According to HSE06 ΔSCF on r²SCAN geometries, a Ga atom (neighbours O at 1.93, 1.97, 1.98 and 2.00 Å; H at 1.62 Å; nearest metal Ga at 2.99 Å; 1.62 Å from the defect) at an O vacancy with one H 3.2 Å away (charge -1; as H on metal; the missing O was bonded to 3 Ga; the metals nearest to the vacant site are Ga at 1.6 Å, In at 1.8 Å, Ga at 2.1 Å, Ga at 3.1 Å and Ga at 3.4 Å) in amorphous In-Ga oxide (In:Ga = 1:5) (remark: not checked against measurements; a learned potential made the glass; metals trap two of the electrons, and in HSE06 such forms are almost never as stable as charge +1; without the cell's charged background, about 0.2 eV higher per unit of positive charge) has a core-level Ga 2p binding-energy shift (relative to its element's mean in the defect-free film) of 0.13 eV.

At the HSE06 ΔSCF level, a Ga atom (bonded to 3 N at 1.88 Å and 1 H at 1.93 Å; bonded to the added H; 1.7 Å into the GaN from the interface at the Ga face (0001) of GaN) at interstitial H (charge +1; 0.2 Å into the Al0.25Ga0.75N from the interface at the Ga face (0001) of GaN) in a stack of pseudomorphic Al<sub>0.25</sub>Ga<sub>0.75</sub>N/GaN(0001) (remark: atoms' shifts narrowly missed their lab check; one small model of the interface; the alloy is an ordered stand-in) shows a core-level Ga 2p binding-energy shift (relative to the same atom without the defect) of 1.18 eV.

According to r²SCAN ΔSCF, a Ga atom (with a share of the trapped electrons; neighbours O at 1.86, 1.89 and 1.95 Å; nearest metal Ga at 2.58 Å; 1.44 Å from the defect) at an O vacancy with one H 2.1 Å away (charge -1; as H on metal; the missing O was bonded to 2 Ga and 1 Zn; the metals nearest to the vacant site are Ga at 1.4 Å, Ga at 1.4 Å, Zn at 1.9 Å, Ga at 3.8 Å and In at 3.8 Å) in low-density non-crystalline InGaZnO<sub>4</sub> (mass density 5.24 g/cm³) (remark: not checked against measurements; a learned potential made the glass; metals trap two of the electrons, and in HSE06 such forms are almost never as stable as charge +1; without the cell's charged background, about 0.2 eV higher per unit of positive charge) has a core-level Ga 2p binding-energy shift (relative to its element's mean in the defect-free film) of -0.41 eV.

At the LAK ΔSCF on r²SCAN geometries level, a Ga atom (with a share of the trapped electrons; neighbours O at 1.86, 1.93 and 2.01 Å; nearest metal Ga at 2.59 Å; 2.78 Å from the defect) at interstitial H (charge -1; as a hydroxyl; nearest metals Ga at 2.5 Å, In at 2.7 Å, Ga at 2.8 Å, Ga at 3.0 Å and In at 3.1 Å) in amorphous InGaO_x (In/Ga = 1/2) (remark: not checked against measurements; a learned potential made the glass; metals trap two of the electrons, and in HSE06 such forms are almost never as stable as charge +1; without the cell's charged background, about 0.2 eV higher per unit of positive charge) shows a core-level Ga 2p binding-energy shift (relative to its element's mean in the defect-free film) of -0.81 eV.

According to LAK ΔSCF on r²SCAN geometries, a Ga atom (with a share of the trapped electrons; neighbours O at 1.85, 1.87 and 2.06 Å; nearest metal Ga at 2.47 Å; 1.79 Å from the defect) at an O vacancy holding one H (charge -1; as H on metal; the missing O was bonded to 1 In, 2 Ga and 1 Zn; nearest metals Ga at 1.6 Å, Ga at 1.8 Å, Zn at 2.5 Å, In at 2.8 Å and Ga at 3.3 Å) in amorphous In-Ga-Zn oxide (In:Ga:Zn = 2:3:1) (remark: not checked against measurements; a learned potential made the glass; metals trap two of the electrons, and in HSE06 such forms are almost never as stable as charge +1; without the cell's charged background, about 0.2 eV higher per unit of positive charge) has a core-level Ga 2p binding-energy shift (relative to its element's mean in the defect-free film) of -0.42 eV.

According to LAK ΔSCF on r²SCAN geometries, a Ga atom (with a share of the trapped electrons; neighbours O at 1.87, 1.88 and 1.93 Å; nearest metal Ga at 2.40 Å; 1.57 Å from the defect) at an O vacancy (charge 0; the missing O was bonded to 3 Ga; nearest metals Ga at 1.4 Å, Ga at 1.6 Å, Ga at 2.6 Å, Ga at 3.3 Å and Ga at 3.3 Å) in amorphous Ga-Zn oxide (Ga:Zn = 5:1) (remark: not checked against measurements; a learned potential made the glass; includes a lasting rearrangement of the glass) has a core-level Ga 2p binding-energy shift (relative to its element's mean in the defect-free film) of -0.32 eV.

At the PBEsol ΔSCF on r²SCAN geometries level, the hydrogen interstitial neighboring tellurium replacing phosphorus (H<sub>i</sub>–Te<sub>P</sub>) in gallium phosphide (GaP) (charge 0, atom: Ga with 1 H at 1.62 Å, 3 P at 2.34 Å and 1 Te at 3.03 Å, 1.6 Å from the defect) (remark: such values missed their lab check, which had only other elements; one k-point can split like atoms by about 0.3 eV) shows a core-level Ga 2p binding-energy shift (relative to the perfect crystal) of -0.43 eV.

At the HSE06 ΔSCF on r²SCAN geometries level, a Ga atom (with a share of the trapped electrons; neighbours O at 1.84, 1.91 and 1.95 Å; nearest metal Ga at 2.52 Å; 1.59 Å from the defect) at an O vacancy (charge 0; the missing O was bonded to 2 Ga and 1 Zn; nearest metals Ga at 1.5 Å, Ga at 1.6 Å, Zn at 2.4 Å, Zn at 3.1 Å and Ga at 3.2 Å) in amorphous GaZnO_x (Ga/Zn = 2/1) (remark: not checked against measurements; a learned potential made the glass) shows a core-level Ga 2p binding-energy shift (relative to its element's mean in the defect-free film) of -0.55 eV.

According to r²SCAN ΔSCF, a Ga atom (neighbours O at 1.85, 1.85 and 1.92 Å; H at 1.54 Å; nearest metal Ga at 3.08 Å; 1.54 Å from the defect) at an O vacancy holding two H (charge 0; as two H on metals; the missing O was bonded to 2 Ga and 1 Zn; nearest metals Ga at 1.7 Å, Ga at 2.9 Å, Ga at 3.1 Å, Zn at 3.6 Å and Ga at 3.7 Å) in amorphous GaZnO_x (Ga/Zn = 1/1) (remark: not checked against measurements; a learned potential made the glass; includes a lasting rearrangement of the glass) has a core-level Ga 2p binding-energy shift (relative to its element's mean in the defect-free film) of -0.20 eV.

At the r²SCAN ΔSCF level, a gallium vacancy neighboring sulfur replacing arsenic (VGa–SAs) in gallium arsenide (GaAs) (charge -2, atom: Ga with 1 S at 2.37 Å and 3 As at 2.45 to 2.46 Å, 2.4 Å from the defect) (remark: such values missed their lab check, which had only other elements; one k-point can split like atoms by about 0.3 eV) shows a core-level Ga 2p binding-energy shift (relative to the perfect crystal) of -0.11 eV, an initial-state part of the Ga 2p shift (relative to the perfect crystal) of -0.19 eV and a final-state (screening) part of the Ga 2p shift (relative to the perfect crystal) of 0.08 eV.

According to HSE06 ΔSCF on r²SCAN geometries, a Ga atom (neighbours O at 1.80, 1.82, 1.82 and 1.92 Å; nearest metal In at 2.95 Å) in amorphous 3:1:1 indium-gallium-zinc oxide (quenched sample no. 7, free of defects) (remark: not checked against measurements; a learned potential made the glass) has a core-level Ga 2p binding-energy shift (relative to its element's mean in the defect-free film) of 0.22 eV.

According to HSE06 ΔSCF, a Ga atom (bonded to 5 O at 1.81 to 2.21 Å; 3.7 Å from the defect's centre; 0.9 Å into the amorphous InGaZnO4 from the interface) at C on O's site with added H (charge +7; 4.6 Å into the amorphous InGaZnO4 from the interface) in a stack of amorphous Al2O3 on amorphous InGaZnO4 (remark: atoms' shifts narrowly missed their lab check; one small model of the interface; includes a wider rearrangement of the stack; an unsure alignment; atoms move off their sites) has a core-level Ga 2p binding-energy shift (relative to the same atom without the defect) of 1.85 eV.

According to r²SCAN ΔSCF, a Ga atom (neighbours O at 1.83, 1.88 and 1.96 Å; H at 1.54 Å; nearest metal Ga at 2.81 Å; 1.54 Å from the defect) at interstitial H (charge -1; as H on metal; nearest metals Ga at 1.5 Å, Ga at 2.6 Å, Ga at 2.6 Å, In at 2.9 Å and Zn at 3.2 Å) in amorphous In-Ga-Zn oxide (In:Ga:Zn = 1:4:1) (remark: not checked against measurements; a learned potential made the glass; usually not the lowest form at this charge; includes a lasting rearrangement of the glass; without the cell's charged background, about 0.2 eV higher per unit of positive charge) has a core-level Ga 2p binding-energy shift (relative to its element's mean in the defect-free film) of -0.07 eV.

At the r²SCAN ΔSCF level, a Ga atom (with a share of the trapped electrons; neighbours O at 1.86, 1.88 and 1.89 Å; nearest metal In at 2.86 Å; 1.56 Å from the defect) at an O vacancy (charge 0; the missing O was bonded to 2 In and 1 Ga; nearest metals Ga at 1.6 Å, In at 1.9 Å, In at 2.6 Å, Ga at 3.1 Å and In at 3.6 Å) in amorphous In-Ga oxide (In:Ga = 2:1) (remark: not checked against measurements; a learned potential made the glass) shows a core-level Ga 2p binding-energy shift (relative to its element's mean in the defect-free film) of -0.55 eV.

According to HSE06 ΔSCF, a Ga atom (bonded to 1 O at 1.85 Å and 2 N at 1.90 to 1.91 Å; 2.3 Å from the defect's centre; 0.6 Å into the GaN from the interface at the Ga face (0001) of GaN) at an N vacancy with added F (charge +2; 1.3 Å into the GaN from the interface at the Ga face (0001) of GaN) in a stack of Al<sub>2</sub>O<sub>3</sub>/GaN(0001) (remark: atoms' shifts narrowly missed their lab check; one small model of the interface; the glass has partly ordered) has a core-level Ga 2p binding-energy shift (relative to the mean line inside the GaN without the defect) of 2.07 eV.

According to LAK ΔSCF on r²SCAN geometries, a Ga atom (neighbours O at 1.95, 1.96, 1.97, 2.11 and 2.13 Å; H at 1.61 Å; nearest metal Zn at 2.77 Å; 1.61 Å from the defect) at interstitial H (charge -1; as H on metal; nearest metals Ga at 1.6 Å, In at 2.6 Å, Ga at 2.7 Å, Zn at 2.7 Å and Ga at 2.8 Å) in amorphous 2:1:1 indium-gallium-zinc oxide (remark: not checked against measurements; a learned potential made the glass; usually not the lowest form at this charge; without the cell's charged background, about 0.2 eV higher per unit of positive charge) has a core-level Ga 2p binding-energy shift (relative to its element's mean in the defect-free film) of -0.78 eV.

At the HSE06 ΔSCF on r²SCAN geometries level, a Ga atom (neighbours O at 1.82, 1.83 and 1.87 Å; H at 1.65 Å; nearest metal Ga at 3.07 Å; 1.65 Å from the defect) at interstitial H (charge -1; as H on metal; nearest metals Ga at 1.7 Å, In at 2.1 Å, Zn at 3.5 Å, Ga at 3.6 Å and Ga at 3.8 Å) in amorphous 1:2:1 indium-gallium-zinc oxide (remark: not checked against measurements; a learned potential made the glass; usually not the lowest form at this charge; includes a lasting rearrangement of the glass; without the cell's charged background, about 0.2 eV higher per unit of positive charge) shows a core-level Ga 2p binding-energy shift (relative to its element's mean in the defect-free film) of -0.33 eV.

According to LAK ΔSCF on r²SCAN geometries, the nearest metal to an H on metal at interstitial H (charge -1) in amorphous InGaO_x (In/Ga = 3/1) (remark: not checked against measurements; a learned potential made the glass; without the cell's charged background, about 0.2 eV higher per unit of positive charge; some sites include a lasting rearrangement of the glass; most sites probably have a lower form) has a core-level Ga 2p binding-energy shift (relative to its element's mean in the defect-free film, mean over 8 sites where that is Ga) of -0.32 eV, a core-level Ga 2p binding-energy shift (relative to its element's mean in the defect-free film, lowest of 8 sites where that is Ga) of -0.58 eV, a core-level Ga 2p binding-energy shift (relative to its element's mean in the defect-free film, highest of 8 sites where that is Ga) of 0.04 eV, a core-level Ga 2p binding-energy shift (relative to its element's mean in the defect-free film, mean over the 4 sites where it's bonded to 3 O and 1 H) of -0.18 eV and a core-level Ga 2p binding-energy shift (relative to its element's mean in the defect-free film, mean over the 4 sites where it's bonded to 4 O and 1 H) of -0.45 eV.

At the LAK ΔSCF on r²SCAN geometries level, a Ga atom (with a share of the trapped electrons; neighbours O at 1.84, 1.88 and 1.94 Å; nearest metal In at 2.90 Å; 1.72 Å from the defect) at an O vacancy (charge 0; the missing O was bonded to 3 In and 1 Ga; nearest metals Ga at 1.7 Å, In at 1.9 Å, In at 2.4 Å, In at 2.9 Å and In at 3.5 Å) in amorphous 10:1:1 indium-gallium-zinc oxide (remark: not checked against measurements; a learned potential made the glass) shows a core-level Ga 2p binding-energy shift (relative to its element's mean in the defect-free film) of -0.38 eV.

At the r²SCAN ΔSCF level, Ga on Zr's site next to interstitial F in monoclinic ZrO2 (space group P21/c) (charge 0, on the O site with 3 Zr at 2.05 to 2.16 Å, atom: Ga with 5 O at 1.91 to 2.34 Å, part of the defect) (remark: such values missed their lab check, which had only other elements) shows a core-level Ga 2p binding-energy shift (relative to Ga on Zr's site at charge -1) of 0.36 eV, an initial-state part of the Ga 2p shift (relative to Ga on Zr's site at charge -1) of 0.35 eV and a final-state (screening) part of the Ga 2p shift (relative to Ga on Zr's site at charge -1) of 0.01 eV.

According to r²SCAN ΔSCF, the vacancy neighboring a substitutional gallium impurity (VGe–GaGe) in germanium (Ge) (at the measured lattice, charge -3, atom: Ga with 3 Ge at 2.42 to 2.43 Å, part of the defect) (remark: such values missed their lab check, which had only other elements; one k-point can split like atoms by about 0.3 eV; less sure, as charge may have moved towards the hole) has a core-level Ga 2p binding-energy shift (relative to Ga on Ge's site at charge -1) of 0.16 eV and a final-state (screening) part of the Ga 2p shift (relative to Ga on Ge's site at charge -1) of -0.10 eV.

At the HSE06 ΔSCF on r²SCAN geometries level, the nearest metal to an H on metal at an O vacancy holding one H (charge -1; with two electrons trapped on metals) in amorphous 2:1:2 indium-gallium-zinc oxide (remark: not checked against measurements; a learned potential made the glass; without the cell's charged background, about 0.2 eV higher per unit of positive charge; most sites may ionize in a larger cell; some sites include a lasting rearrangement of the glass; most sites are probably less stable than at charge +1) shows a core-level Ga 2p binding-energy shift (relative to its element's mean in the defect-free film, mean over 7 sites where that is Ga) of 0.01 eV, a core-level Ga 2p binding-energy shift (relative to its element's mean in the defect-free film, lowest of 7 sites where that is Ga) of -0.29 eV, a core-level Ga 2p binding-energy shift (relative to its element's mean in the defect-free film, highest of 7 sites where that is Ga) of 0.25 eV, a core-level Ga 2p binding-energy shift (relative to its element's mean in the defect-free film, mean over the 4 sites where it's bonded to 3 O and 1 H) of 0.03 eV and a core-level Ga 2p binding-energy shift (relative to its element's mean in the defect-free film, mean over the 3 sites where it's bonded to 4 O and 1 H) of -0.02 eV.

According to HSE06 ΔSCF on r²SCAN geometries, a vacancy of N next to interstitial H in wurtzite GaN (space group P63mc) (charge +2, atom: Ga with 3 N at 1.88 Å, 2.3 Å from the defect) (remark: such values missed their lab check, which had only other elements; the H fills the vacancy) has a core-level Ga 2p binding-energy shift (relative to the perfect crystal) of 1.60 eV.

According to HSE06 ΔSCF, a Ga atom (bonded to 4 N at 1.92 to 1.97 Å; 3.7 Å from the defect's centre; 4.1 Å into the Al0.25Ga0.75N from the interface at the N face (000-1) of Al0.25Ga0.75N) at interstitial H (charge -1; 4.8 Å into the Al0.25Ga0.75N from the interface at the N face (000-1) of Al0.25Ga0.75N) in a stack of Al<sub>2</sub>O<sub>3</sub>/Al<sub>0.25</sub>Ga<sub>0.75</sub>N(0001) (remark: atoms' shifts narrowly missed their lab check; one small model of the interface; the glass has partly ordered) has a core-level Ga 2p binding-energy shift (relative to the same atom without the defect) of -0.46 eV.

At the r²SCAN ΔSCF level, the metal atom (of those within 4 Å) whose 1s level changes most at interstitial H (charge +1) in amorphous 1:3:6 indium-gallium-zinc oxide (remark: not checked against measurements; a learned potential made the glass; without the cell's charged background, about 0.2 eV higher per unit of positive charge; some sites include a lasting rearrangement of the glass) shows a core-level Ga 2p binding-energy shift (relative to its element's mean in the defect-free film, mean over 6 sites where that is Ga) of 0.21 eV, a core-level Ga 2p binding-energy shift (relative to its element's mean in the defect-free film, lowest of 6 sites where that is Ga) of 0.02 eV and a core-level Ga 2p binding-energy shift (relative to its element's mean in the defect-free film, highest of 6 sites where that is Ga) of 0.44 eV.

At the r²SCAN ΔSCF level, a Ga atom (neighbours O at 1.84, 1.89, 1.94, 2.00 and 2.05 Å; nearest metal Ga at 3.04 Å; 2.52 Å from the defect) at interstitial H (charge +1; as a hydroxyl; nearest metals Ga at 2.4 Å, Ga at 2.5 Å, Ga at 3.0 Å, Ga at 3.1 Å and Ga at 3.2 Å) in amorphous Ga2O3 (remark: not checked against measurements; a learned potential made the glass; without the cell's charged background, about 0.2 eV higher per unit of positive charge) shows a core-level Ga 2p binding-energy shift (relative to its element's mean in the defect-free film) of 0.40 eV.